DFT results

## [Zr(C₃H₃O₄)(OH)(H₂O)₄]²⁺ complex in water, pentagonal bipyramidal, singlet, ligand bound by 2 carboxyl O, protonated at carboxyl O; ligand, in any protonation state: malonate
ωB97M-V/SMD//B3LYP-D4 with no outer waters results
IAO-derived charge on the zirconium atom: 1.78 e
total IAO charge on the malonate ligand: -0.36 e
IAO charge on the hydroxide ligand: -0.29 e
mean IAO partial charge on the H₂O ligands: 0.22 e
most positive H atomic charge (IAO): 0.451 e